Calculated properties

ZrCl<sub>4</sub>(ads) on freestanding ML-MoSe<sub>2</sub>, coverage 0.66 per nm², intact by r2SCAN+rVV10 (remark: not checked against measurements) → adsorption energy (negative if bound) -0.46 eV
amorphous HfO<sub>2</sub>/amorphous In<sub>3</sub>GaZn<sub>2</sub>O<sub>8</sub> heterostructure, O atom (bonded to 2 Hf at 1.97 to 2.03 Å and 1 Zn at 2.16 Å; 5.2 Å from the defect's centre; 1.3 Å into the amorphous HfO2 from the interface) at an O vacancy with added 2 H (charge +2; 0.4 Å into the amorphous In3GaZn2O8 from the interface) in a stack by r2SCAN ΔSCF on HSE06 geometries (remark: atoms' shifts narrowly missed their lab check; one small model of the interface) → core-level O 1s binding-energy shift (relative to the same atom without the defect) 0.50 eV
bare Mo(110) surface, band of the in-plane vibration of H bonded to three Mo (mixed with the up-and-down vibration of H bonded to three Mo; the higher in wavenumber of 2 such; one mode per cell) at the reacting site before the step C5H5* + H* → CpH (earlier: CpH dissociates at a bond to H), 1.1 nm² cell by r2SCAN+rVV10 → share of the named motion in the band 79 %
baddeleyite-type hafnium oxide, La incorporated on the Hf sublattice complexed with an interstitial Cu atom, net spin 0 μB at charge +2 and 1 μB at charge +1, in a metastable form at charge +1 by HSE06 (remark: the host also self-traps holes; such energies were too low in their lab check) → vertical photoionization energy (hole release from charge +2) 2.09 eV
silicon (100)-(2×1) with a single bromine on each dimer atom, after 1.7 Br per nm² are replaced by fluorine, reaction Br(surface) + HF(g) → F(surface) + HBr(g), 1.18 nm² cell by HSE06//r2SCAN+rVV10 (remark: r2SCAN+rVV10 missed its lab check on metals) → mean reaction energy (from zero up to this coverage) -0.23 eV, mean reaction energy (from 0.8 per nm² up to this coverage) -0.23 eV
tetragonal zirconium silicate (ZrSiO<sub>4</sub>) (I4<sub>1</sub>/amd), Pd incorporated on the Si sublattice, in the growth that favours it most, with chemical potentials relative to the elements of -0.08 eV for Pd and -7.11 eV for Si by r2SCAN with HSE06 band edges (remark: not converged with the cell's size; an unsure finite-size correction; not checked against measurements) → formation energy with Fermi level at valence band top (charge -4) 20.46 eV
polar orthorhombic (Pca21) Hf<sub>0.75</sub>Zr<sub>0.25</sub>O<sub>2</sub> with Si on 3.12% of the cation sites, stress-free, one quasi-random Hf23Zr8SiO64 cell by r²SCAN → mean static permittivity (at fixed strain) 23.8, static permittivity along the long axis a (at fixed strain) 20.1, static permittivity along b (at fixed strain) 26.6, static permittivity along the polar axis c (at fixed strain) 24.6
O diffusion along the Σ5(210)[001] STGB in fcc Ag by PBEsol (remark: the same calculation in r2SCAN missed its lab check) → activation energy including any defect formation (along [001]) 0.25 eV, activation energy including any defect formation (along [1-20]) 0.33 eV, activation energy in the easiest direction minus the bulk's -0.22 eV, activation energy in the easiest direction minus the bulk's, plus the segregation energy -1.02 eV